compound	symmetry	case	experiment	theory	remark	result
AgAl4Ni3	Cmmm	-	-	SevenNet-l3i5 (machine-learned potential)	doubtful: it relaxed to a cell whose proportions differ from the given one's by over 8%	Voigt–Reuss–Hill shear modulus 40.43 GPa; aggregate Young's modulus Y (VRH) 111.6 GPa; isotropic Poisson ratio (VRH) 0.380; isotropic aggregate V_P 5.812 km/s; polycrystalline transverse sound velocity 2.557 km/s; θ_D from the mean sound velocity 364.1 K
Mo2Se5Te3Ti2	P3m1	+3% isotropic strain within the (0001) plane	-	r²SCAN+rVV10	-	lowest q = 0 optical phonon frequency ν_opt (minus sign if imaginary) 13.43 cm^-1
GePdTi	P63/mmc	-	-	SCAN+rVV10	-	heat of formation -0.75 eV per atom
Au4Ru2Sc3Zr3	I4/mmm	-	-	MACE-MPA-0 (machine-learned potential)	-	lowest q = 0 optical phonon frequency ν_opt (minus sign if imaginary) 43.14 cm^-1
zinc-blende ZnSe	F-43m	-	electronic permittivity 5.7, refractive index 2.61 (at 600 nm, CVD material)	GGA-PBEsol	doubtful	average high-frequency dielectric constant 7.437; static refractive index n(0) averaged over directions 2.727
Sr2In2O2Te3	C2/m	-	-	r²SCAN+D4	-	electron effective mass 0.98 m0
AsCdSbSn	I212121	-	-	GGA-PBEsol	-	Voigt–Reuss–Hill shear modulus 20.31 GPa; aggregate Young's modulus Y (VRH) 53.37 GPa; isotropic Poisson ratio (VRH) 0.314; isotropic aggregate V_P 3.613 km/s; polycrystalline transverse sound velocity 1.883 km/s; θ_D from the mean sound velocity 199.7 K
ordered Sn0.5Ge0.5	P63mc	+1% strain along [0001], no Poisson relaxation	-	DFT-LDA	-	near-Fermi-level density of states (DOS, window half-width ≈ 0.2 eV) 0.053 states/eV per atom